{"compound": "AlGaTeSe", "system": "freestanding sheet", "method": "r2SCAN", "remark": "doubtful", "electron affinity [eV]": 3.39}
{"compound": "(11-20)-oriented rhombohedral Pb5SeTe4 surface", "space_group": "R-3m", "system": "d_slab = 9.0 Å", "method": "HSEsol", "electron affinity [eV]": 3.83}